formula  symmetry  case  functional  remark  computed bandgap [eV]  measured
Sn3SSe2Te3  P3m1  on the lattice of Pt3SSe2Te3  r2SCAN+rVV10  -  0.0  -
W5VN6  P3m1  -  DFT-PBEsol  -  0.0  -
Cd₄In₂AsPN₈  Pm  -  M11  -  6.7  -
cubic potassium hexachlorotellurate  -  -  HSE06@PBE  -  3.2  -
MgPbSSe  P6̄m2  +1.6% equibiaxial strain in (0001)  SCAN  -  1.1  -
Ba₂TiGeO₆  P4/mmm  -  DFT-PBEsol  -  2.0  -
FeSeO  P2₁/c  -1.2% equibiaxial strain in (100)  DFT-PBEsol  -  0.4  -
Mg-Fe-Ir compound MgFeIr  Imma  +−+− spin arrangement  DFT-r2SCAN  -  0.0  -
CdZn₃S₃Se  Cm  in the MgZn₃S₃Se lattice  GW (G₀W₀@HSE06)  -  3.2  -
SnSe2  R-3m  -  MS-PBEl  -  0.6  SnSe2 (P-3m1): band gap 1.02 eV
WTiO₄ (tungsten titanium oxide)  Pnna  -  DFT-r2SCAN  doubtful: so small a gap may close between the k-points  0.1  -
GaAlB₂As₄  Amm2  -  DFT-HSE06  -  1.4  -
Cd₂AsN₃  Cmc2₁  -  DFT-HSE06  -  1.6  -
CaPdO₃ (calcium palladium oxide)  P6₃/mmc  under 12 GPa pressure  DFT-r2SCAN  -  1.5  -
Ruddlesden–Popper Sr₃Ti₂O₇  I4/mmm  -1.5% equibiaxial strain in (110)  DFT-HSE06  -  3.4  unstrained Sr3Ti2O7 (layered perovskite, I4/mmm): band gap 3.2 eV
Ti-Ni compound Ti₇Ni₆  R3̄m  -0.75% equibiaxial strain in (0001)  HISS  -  0.0  -